Calculated properties

In6NbSbTe4 [C2/m] by DFT (PBEsol) -> elastic Debye temperature 158.1 K
InAl₄N₃As₂ [I4̄m2, tetragonal] by DFT (PBEsol) -> elastic Debye temperature 416.8 K